Simulation summary

## MgPd4Ga2 (Cc)
r2SCAN results
g(E_F): 0.29 per eV per atom

## Ba2BiFeSe5 (#62)
r²SCAN+rVV10 results
occupied Fe 3d band centre relative to the VBM: -3.66 eV
4p-projected electron count per Se site in the occupied bands: 5.0
occupied Se 4p band centre relative to the VBM: -1.88 eV

## Y6SnAs2Se3 (#12)
r²SCAN+rVV10 results
intensity reflection coefficient at 450 nm: 30 %
intensity reflection coefficient at 550 nm: 28 %
intensity reflection coefficient at 633 nm: 30 %
intensity reflection coefficient at 650 nm: 30 %

## Sr4Hf3TiO12 (#2)
r2SCAN results
E above hull: 12 meV/atom
E_coh per atom: 6.84 eV atom⁻¹
D_calc: 7.07 g/cc
formation energy with SOC: -3.589 eV atom⁻¹

## ZnMnIn2Br6 (#1)
r²SCAN+U+rVV10 results
minimum Zn–Br interatomic distance: 2.35 angstrom
minimum Mn–Br interatomic distance: 2.45 angstrom
minimum In–Br interatomic distance: 2.99 angstrom

## LaCuSi3 (#65)
r2SCAN results
3p-projected electron count per Si site in the occupied bands: 2.8
mean energy of the filled silicon 3p states measured from the Fermi level: -3.70 eV

## Sr2NiH6 (#64)
r2SCAN results
energy offset between the first and second valence bands: 0.00 eV

## NaSc2UO6 (#146)
r²SCAN+U results
electron effective mass in the ab plane: 4.8 m_0
effective electron mass in the c direction: 21 m_0

## Fe3Co (#139)
r2SCAN results
minimum Fe–Co interatomic distance: 2.45 angstrom
smallest iron–iron separation d_min: 2.45 angstrom

## Mg5Zr (P4/mmm)
r2SCAN results
4d-projected electron count per Zr site in the occupied bands: 3.6
mean energy of the filled zirconium 4d states measured from the Fermi level: -1.09 eV

## Ca3Pt2Ga2 (#57)
r2SCAN results
E_f: -0.94 eV atom⁻¹

## TbNb6Sn6 (#191)
r2SCAN results
5p-projected electron count per Sn site in the occupied bands: 2.7
mean energy of the filled tin 5p states measured from the Fermi level: -2.71 eV